DFT results

interphase-boundary diffusion of Si along the coincidence-matched Cu(111)/Ru(0001) interface, 13:12 interface supercell, azimuthal rotation 16.1°, misfit strain of -2.7% and -2.7% taken up by Ru
functional: r²SCAN
remark: this method missed its lab check; an idealized interface
activation energy for migration of the Si–vacancy pair on Cu sites along [1̄01]: 0.78 eV
activation energy for migration of the Si–vacancy pair on Cu sites along [12̄1]: 0.78 eV
Em^[1̄01] (Si interstitial/interstitialcy): 0.92 eV
Em^[12̄1] (Si interstitial/interstitialcy): 0.92 eV